Simulation summary

## SbAlTe3 (space group P21/m), (010) surface, 8.1 Å film
SCAN results
ionization energy: 5.47 eV

## Ag1 Br4 H2 Rb1 (space group I222), (100) surface plane, 9.2 Å thick film
HSE06 results
ionization energy: 6.25 eV

## Br1 O1 Sc1, Lu-on-Sc substitution in a sheet, 1 in every 8 substituted
LDA results
ionization energy: 7.40 eV

## ZrBrCl, Se substituting for Cl in a sheet, 25% Se
HISS results
remark: doubtful
ionization energy: 5.09 eV

## Ag1 Br2 Cs1 (space group P4/nmm), (001) surface plane, 10.1 Å thick film
PBEsol results
ionization energy: 5.09 eV

## ZrW2O8 (space group P-3m1), sheet, 2 layers
mBEEF results
ionization energy: 9.54 eV

## Cu2 O3 Si1 (space group Cmc21), (110) surface plane, 4.7 Å thick film
PBEsol results
ionization energy: 5.93 eV

## RuWO5 (space group Amm2), (110) surface, 4.0 Å film
TM results
remark: doubtful: a missing or small moment may come from starting with too little spin, or none
ionization energy: 6.76 eV

## Ba1 O3 Pd1 (space group P63mc), (11-20) surface plane, 8.5 Å thick film
HSE06 results
ionization energy: 6.08 eV

## Fe1 O6 Sr2 Ta1 (space group P21/c), (010) surface plane, 11.2 Å thick film
r2SCAN+rVV10 results
remark: not the ground state
ionization energy: 5.25 eV

## Tl2PtCl5Br (space group I4mm), (100) surface, 13.8 Å film
r²SCAN results
ionization energy: 7.15 eV

## Cu1 Nb1 Te2 (space group P21/m), (010) surface plane, 7.5 Å thick film
r²SCAN results
ionization energy: 4.70 eV

## S1 Se3 Sn2 (space group Cm), two-dimensional crystal, 1-layer slab
HSE06+D3 results
remark: doubtful
ionization energy: 6.61 eV

## K4ThO4 (space group C2/m), (010) surface, 5.6 Å film
r2SCAN+D3(BJ) results
ionization energy: 2.38 eV

## Mg2Cd3S5 (space group Imm2), (010) surface, 10.2 Å film
LDA results
ionization energy: 5.78 eV

## In4 S1 Se3, two-dimensional crystal
r2SCAN+D4 results
remark: doubtful
ionization energy: 6.35 eV

## MgGaAs (space group C2), (100) surface, 11.1 Å film
PBEsol results
ionization energy: 4.47 eV

## Ca1 Si1 Sr1 (space group F-43m), (110) surface plane, 12.9 Å thick film
PBEsol results
ionization energy: 3.14 eV

## Hg1 Se2 Zn1 (space group I-42d), (110) surface plane, 4.2 Å thick film
N12-SX results
ionization energy: 5.96 eV

## Br2 Cl4 Rb2 Zr1 (space group I4/m), (101) surface plane, 11.9 Å thick film
r²SCAN results
ionization energy: 6.95 eV

## KGaPo2 (space group I4/mcm), (101) surface, 8.2 Å film
r²SCAN results
ionization energy: 4.66 eV

## Ag1 Rb2 S4 Ta1 (space group Fddd), (010) surface plane, 6.8 Å thick film
HSEsol results
ionization energy: 5.41 eV

## Bi2 F1 In1 O4 (space group C2/m), (010) surface plane, 3.4 Å thick film
PBEsol results
ionization energy: 6.44 eV

## P1 S3 Tl1 (space group Immm), (110) surface plane, 15.4 Å thick film
optB88-vdW results
ionization energy: 5.82 eV